First-principles data

r2SCANh run on MgGe2O3 (C2/m) finished: theoretical band gap = 2.90 eV
DFT (LDA) run on Fe3NiGa12 (Amm2) finished: theoretical band gap = 0.00 eV
DFT-HSE06 run on Ru3PtAl4 (Pmmm), zinc substituting for aluminum (Zn(Al)) (next to 6 Al and 8 Ru), 1/16 substitution finished: substitution energy = 2.09 eV
DFT-r2SCAN run on ordered Ta0.5Nb0.5Co (P21/m), (0 1 0) facet, 5.9 Å thick finished: surface energy = 2.80 J/m²
r2SCAN-L run on PtCu3Al (R3m) finished: density of states within about 0.4 eV of the Fermi level = 0.392 states/eV per atom
DFT-HSE06 run on Ag8In2Sn (C2/m) finished: density of states within about 0.4 eV of the Fermi level = 0.239 states/eV per atom
DFT-PBEsol run on Ca5GaGe2 (I4/mcm), indium substituting for germanium (In(Ge)), 1/8 substitution finished: density of states within about 0.4 eV of the Fermi level = 0.669 states/eV per atom
TM run on MgZr3Pt2PdAl2 (Cm), neutral Al vacancy, 27-atom cell finished: density of states within about 0.4 eV of the Fermi level = 0.636 states/eV per atom
mBEEF run on LiSr4TaNb2O12 (I4/mmm) finished: formation energy = -3.12 eV per atom
r2SCAN+D3(BJ)+SOC run on La2PdAgGe2 (P-6m2), (11-20) facet, 11.0 Å thick (remark: doubtful: it includes the strain energy of another functional's geometry) finished: surface energy = 1.45 J/m²
MACE-MPA-0 (machine-learned potential) run on 4Hb-tantalum disulfide, gold substituting for tantalum (Au(Ta)) (site 1 of 2), 1/12 substitution (remark: doubtful: it includes the strain energy of another functional's geometry) finished: substitution energy = 4.41 eV
vdW-DF2 run on MgZn2S2Se (Imm2), (010) surface, 11.8 Å film (remark: doubtful: it includes the strain energy of another functional's geometry) finished: surface energy = 0.57 J/m²
r2SCAN+SOC run on HfZr3TiN5 (I4mm) finished: density of states within about 0.4 eV of the Fermi level = 0.358 states/eV per atom
DFT-PBEsol run on Zr2NbAg (P4/mmm), (1 1 0) facet, 4.8 Å thick finished: surface energy = 1.70 J/m²
DFT-PBEsol run on HfGaS (P4/nmm), neutral Ga vacancy, 24-atom cell, from the pure elements finished: formation energy = 1.43 eV
DFT-PBEsol run on SnGe3STeSe2 (Pm) finished: volume = 23.4 Å³ per atom